Simulation summary

ZrMn5O8 (C222_1) by r2SCAN meta-GGA -> net moment 0.0 μB/atom
ScMnMg3N4 (P2/c) by r2SCAN meta-GGA -> energy of formation -1.1 eV/atom
La3O4 (I-43d) by a learned potential, on a structure that the potential relaxed and DFT didn't -> volume by a learned potential, on a structure that it relaxed and DFT didn't 15.02 Å³ per atom, formation energy by a learned potential, on a structure that it relaxed and DFT didn't -3.391 eV per atom, energy above rivals by a learned potential, on a structure that it relaxed and DFT didn't 180 meV per atom
Ni4Co (R-3m) by r2SCAN meta-GGA -> volume 11 Å³/atom
Ta4B3 (Pmmm) by r2SCAN meta-GGA -> volume 12 Å³/atom
FePTe (P2_1/c) by r2SCAN meta-GGA -> density 7.16 g/cm³, energy above competing phases 74 meV/atom, cohesive energy 3.67 eV/atom
Zr7C2 (P3) by r2SCAN meta-GGA -> energy of formation -0.4 eV/atom
TiHfAuO5 (Cmmm) by r2SCAN+U -> volume 13 Å³/atom
Co3NiS4 (R3m) by r2SCAN+rVV10 (remark: the magnetic order is undecided) -> net moment 0.0 μB/atom
MoPO4 (Cmcm) by r2SCAN+U -> lead of the best altermagnetic order over the best other -1.9 meV per magnetic atom
Al2BeY2O7 (201) surface (P-42_1m) by r2SCAN meta-GGA -> ionization energy 6.1 eV
Fe4Bi2O9 (Pbam) by HSE06 hybrid DFT -> theoretical least direct gap 3.60 eV; vs experiment: Fe4Bi2O9 (Pbam): smallest direct gap = 2.8 eV (film, optical)
Y2Ge (Imma) by r2SCAN meta-GGA -> density 5.28 g/cm³, energy above competing phases 41 meV/atom, cohesive energy 4.82 eV/atom, states at Fermi level 0.57 per eV per atom
In2PdGeTe5 (P6_3/mmc) by r2SCAN+rVV10 (remark: the magnetic order is undecided) -> net moment 0.1 μB/atom
V2GaO6 (Cm) by HSE06 hybrid DFT (remark: the magnetic order is undecided) -> largest atomic moment 0.71 μB, magnetisation 0.00 T
TiPbO4 (P2/c) by r2SCAN+rVV10 -> density 7.52 g/cm³, energy above competing phases 3 meV/atom, cohesive energy 5.44 eV/atom
NiMnSc6 (Aea2) by r2SCAN meta-GGA -> density 3.63 g/cm³, energy above competing phases 146 meV/atom, cohesive energy 4.01 eV/atom, states at Fermi level 0.95 per eV per atom
NiFe2O4 (Imma) by r2SCAN+U -> shear modulus 74 GPa, Young's modulus 196 GPa; vs experiment: NiFe2O4 (Fd-3m): Young's modulus = 180 GPa; NiFe2O4 (trevorite, Fd-3m): shear modulus = 71.3 GPa (ultrasonic)
MoAgTlS4 (I-4) by r2SCAN+rVV10 -> density 5.12 g/cm³, energy above competing phases 99 meV/atom, cohesive energy 3.86 eV/atom
RuIrO5 (P21/c) by r2SCAN+rVV10 -> density 8.46 g/cm³, energy above competing phases 39 meV/atom, cohesive energy 5.01 eV/atom, states at Fermi level 0.33 per eV per atom
Li2Tc2N3H (P63/mmc), (0001) surface by r2SCAN meta-GGA -> work function 5.1 eV
WCuO4 (P2/c) by r2SCAN+U (remark: not an altermagnet) -> spin polarisation of a current along its best direction 0.00 %, largest altermagnetic splitting 0.00 eV, mean altermagnetic splitting 0.000 eV
PtOF2 (Cmc21) by r2SCAN+rVV10 -> density 8.84 g/cm³, energy above competing phases 3 meV/atom, cohesive energy 3.85 eV/atom
InIr3B2 (P-62m) by HSE06 hybrid DFT -> theoretical band gap 0.0 eV